First-principles data

formula & system & functional & remark & estimated final outward KE of escaped HfF3O following a recoil of 18.36 eV [eV] \\
\hline
initially clean amorphous HfO2 in which O is replaced by 2 F, 10.0 per square nanometre & recoil ejection of HfF from the surface, outward normal kick, whole HfF moiety with shared ligands, anchored by 3 Hf-O, 2 Hf-F and 1 F-Hf bonds, Hf 3.39 Å below the highest atom, 1.19 nm² cell, 0 K & r²SCAN molecular dynamics & not checked against measurements; may be off, as the trajectory didn't conserve energy well; a learned potential made the glass & 0.46 \\